{"formula": "bcc Fe", "sg": "Im-3m", "xc": "revPBE", "density of states within about 0.2 eV of the Fermi energy [states/eV per atom]": 0.978, "average v_F [10⁵ m/s]": 3.839, "spin polarisation in the vicinity of the Fermi level [%]": 44.35, "largest on-site spin moment [μB]": 2.276, "measured": "ordered moment 2.2 μB (for Fe, polarized neutron diffraction)"}
{"formula": "Nb1 Pt1 S1 Se3", "sg": "P3m1", "case": "with the lattice vectors of VPtSSe3", "xc": "r²SCAN+D3(BJ)", "density of states within about 0.2 eV of the Fermi energy [states/eV per atom]": 0.474}
{"formula": "W7Nb", "sg": "P-4m2", "xc": "rVV10", "remark": "doubtful", "density of states within about 0.2 eV of the Fermi energy [states/eV per atom]": 0.474}
{"formula": "As1 B2 Ga2 N3", "sg": "Pmm2", "xc": "rSCAN", "density of states within about 0.2 eV of the Fermi energy [states/eV per atom]": 0.154}
{"formula": "Al1 Cu1", "sg": "P4/mmm", "xc": "r2SCAN meta-GGA", "remark": "doubtful: it relaxed to a cell whose proportions differ from the given one's by over 8%", "density of states within about 0.2 eV of the Fermi energy [states/eV per atom]": 0.274, "average v_F [10⁵ m/s]": 9.429}
{"formula": "rock-salt aluminum arsenide", "case": "ε_biax = -1.5% in the (001) plane", "xc": "DFT (PBE)", "density of states within about 0.2 eV of the Fermi energy [states/eV per atom]": 0.375, "average v_F [10⁵ m/s]": 7.456, "strain-induced change in total energy [meV atom⁻¹]": 5.080, "avg. in-plane stress (+ = tension) [GPa]": -3.073}
{"formula": "NiAs-type molybdenum mononitride", "case": "5 GPa", "xc": "DFT (PBE)", "density of states within about 0.2 eV of the Fermi energy [states/eV per atom]": 0.476, "average v_F [10⁵ m/s]": 6.852}
{"formula": "Hg1 P1 Sb1 Zn2", "sg": "P4mm", "xc": "DFT (PBEsol)", "density of states within about 0.2 eV of the Fermi energy [states/eV per atom]": 0.361}
{"formula": "Cr1 N5 Nb4", "sg": "I4/mmm", "xc": "r2SCAN meta-GGA", "remark": "not the ground state", "density of states within about 0.2 eV of the Fermi energy [states/eV per atom]": 0.386, "spin polarisation in the vicinity of the Fermi level [%]": 7.63, "largest on-site spin moment [μB]": 2.488}
{"formula": "Ba1 Ga2 Zn2", "sg": "P4/nmm", "xc": "DFT (PBEsol)", "density of states within about 0.2 eV of the Fermi energy [states/eV per atom]": 0.476}
{"formula": "C2 Si1 Ta1", "sg": "P6_3mc", "case": "with the lattice vectors of TiSiC2", "xc": "LAK", "density of states within about 0.2 eV of the Fermi energy [states/eV per atom]": 0.274}
{"formula": "Li6CSe", "sg": "P-6m2", "case": "at 9 GPa", "xc": "RPBE", "density of states within about 0.2 eV of the Fermi energy [states/eV per atom]": 0.103}
{"formula": "Co1 Ni1 O4 Pd2", "sg": "P2/m", "case": "ε_[001] = -4.5%, uniaxial", "xc": "DFT-LDA", "density of states within about 0.2 eV of the Fermi energy [states/eV per atom]": 0.584, "spin polarisation in the vicinity of the Fermi level [%]": 36.09, "largest on-site spin moment [μB]": 0.460}
{"formula": "Fe3 Ni4", "sg": "C2/m", "xc": "DFT (PBEsol)", "density of states within about 0.2 eV of the Fermi energy [states/eV per atom]": 0.982, "spin polarisation in the vicinity of the Fermi level [%]": -65.93, "largest on-site spin moment [μB]": 2.646}
{"formula": "α-WB", "sg": "I41/amd", "case": "-3% uniaxial strain along [110], other dimensions held", "xc": "DFT (PBEsol)", "remark": "doubtful: the average over energy may be far from the value at the Fermi level itself, and can even change the other way", "density of states within about 0.2 eV of the Fermi energy [states/eV per atom]": 0.289}
{"formula": "GaB3As2Sb2", "sg": "P3m1", "case": "+1.6% uniaxial strain along [0001]", "xc": "DFT (PBEsol)", "density of states within about 0.2 eV of the Fermi energy [states/eV per atom]": 0.060, "strain-induced change in total energy [meV atom⁻¹]": 3.418, "uniaxial stress σ (positive in tension) [GPa]": 3.781}
{"formula": "C1 Ge1 Si1 Sn1", "sg": "P3m1", "xc": "rev-vdW-DF2", "density of states within about 0.2 eV of the Fermi energy [states/eV per atom]": 0.179}
{"formula": "hexagonal molybdenum phosphide", "case": "ε_biax = -1.2% in the (0001) plane", "xc": "AM05", "density of states within about 0.2 eV of the Fermi energy [states/eV per atom]": 0.362, "average v_F [10⁵ m/s]": 6.595}
{"formula": "Hf2 N2 Te1", "sg": "P-3m1", "xc": "DFT-LDA", "density of states within about 0.2 eV of the Fermi energy [states/eV per atom]": 0.122}
{"formula": "Bi1 Fe3 Ga1 Mn3", "sg": "P-6m2", "xc": "AM05", "density of states within about 0.2 eV of the Fermi energy [states/eV per atom]": 0.931, "spin polarisation in the vicinity of the Fermi level [%]": 11.37, "largest on-site spin moment [μB]": 2.190}
{"formula": "trinickel disulfide", "sg": "R32", "case": "ε_biax = +1.2% in the (11-20) plane", "xc": "DFT-LDA", "density of states within about 0.2 eV of the Fermi energy [states/eV per atom]": 0.372, "strain-induced change in total energy [meV atom⁻¹]": 2.856, "avg. in-plane stress (+ = tension) [GPa]": 2.986}
{"formula": "Ca1 Ga1 Li1", "sg": "P-6m2", "case": "with the lattice vectors of LiCaSn", "xc": "AM05", "remark": "doubtful", "density of states within about 0.2 eV of the Fermi energy [states/eV per atom]": 0.822}
{"formula": "Ag1 In2 Sn1", "sg": "Cmmm", "xc": "DFT (PBE)", "density of states within about 0.2 eV of the Fermi energy [states/eV per atom]": 0.466}
{"formula": "Ni2In-type Fe2Ge", "xc": "AM05", "density of states within about 0.2 eV of the Fermi energy [states/eV per atom]": 0.981, "spin polarisation in the vicinity of the Fermi level [%]": -40.85, "largest on-site spin moment [μB]": 2.253}
{"formula": "Ge2 Pb1 Sn1", "sg": "Pmm2", "xc": "revPBE", "density of states within about 0.2 eV of the Fermi energy [states/eV per atom]": 0.476, "average v_F [10⁵ m/s]": 9.135}
{"formula": "zinc phosphide", "sg": "Pn-3m", "xc": "DFT-LDA", "density of states within about 0.2 eV of the Fermi energy [states/eV per atom]": 0.121}
{"formula": "Zr2N", "sg": "P42/mnm", "case": "+3.6% uniaxial strain along [001], other dimensions held", "xc": "DFT (PBEsol)", "density of states within about 0.2 eV of the Fermi energy [states/eV per atom]": 0.529, "strain-induced change in total energy [meV atom⁻¹]": 22.06, "uniaxial stress σ (positive in tension) [GPa]": 12.16}
{"formula": "CoP", "sg": "P63/mmc", "xc": "DFT (PBEsol)", "density of states within about 0.2 eV of the Fermi energy [states/eV per atom]": 0.541, "average v_F [10⁵ m/s]": 5.199}
{"formula": "Fe3 Ni3 Pt2", "sg": "P4mm", "case": "ε_[110] = -3%, uniaxial", "xc": "DFT (PBEsol)", "density of states within about 0.2 eV of the Fermi energy [states/eV per atom]": 0.889, "spin polarisation in the vicinity of the Fermi level [%]": -39.73, "largest on-site spin moment [μB]": 2.801, "strain-induced change in total energy [meV atom⁻¹]": 11.45, "uniaxial stress σ (positive in tension) [GPa]": -10.27}
{"formula": "Al1 Cu2 Ru1", "sg": "F-43m", "xc": "revPBE", "density of states within about 0.2 eV of the Fermi energy [states/eV per atom]": 0.394, "average v_F [10⁵ m/s]": 4.886}
{"formula": "Ag1 Cu1", "sg": "P4/mmm", "case": "ε_[001] = -3%, uniaxial", "xc": "DFT-LDA", "density of states within about 0.2 eV of the Fermi energy [states/eV per atom]": 0.284, "average v_F [10⁵ m/s]": 10.34}
{"formula": "copper monoselenide", "sg": "P6_3mc", "xc": "DFT (PBEsol)", "density of states within about 0.2 eV of the Fermi energy [states/eV per atom]": 0.711, "average v_F [10⁵ m/s]": 5.000, "relative total energy (P63/mmc phase taken as zero) [meV atom⁻¹]": 12.39}